Simulation summary

formula	space group	method	result
orthorhombic Ag1 Rb1 Se1	No. 63	r2SCAN+rVV10	volumetric mass density 4.85 g/cm³; energy above the lowest-energy combination of other phases 33 meV atom⁻¹; cohesion energy 3.00 eV per atom
TlSnIF2	Cm	G0W0@r2SCAN (with r2SCAN's spin-orbit coupling added)	smallest direct bandgap in single-shot GW (G₀W₀) with spin–orbit effects 4.10 eV; computed energy of the minimum direct gap above E_g in G₀W₀ with SO coupling 0.19 eV
orthorhombic Br1 Lu1 Se1	No. 59	r²SCAN	electron band mass 0.69 m0
tetragonal Cu2 Pr1 Si2	No. 139	r²SCAN	r2SCAN square-wire resistivity ρ (w = 8 nm, T = 300 K) 28.0 micro-ohm cm
monoclinic HgV2O6 (mercury(II) metavanadate)	No. 12	r2SCAN+D4	static dielectric constant κ 17.5
tetragonal Sc1 Sn1	No. 141	r²SCAN	electron-phonon resistivity at 300 K 20.9 micro-ohm cm
CaZnSi	P63/mmc	r²SCAN	volumetric mass density 3.51 g/cm³; energy above the lowest-energy combination of other phases -54 meV atom⁻¹; cohesion energy 3.27 eV per atom; density of states at the Fermi level 0.14 per eV per atom
Cd(SCN)2	Pm	r²SCAN	net spin moment 0.00 μB per atom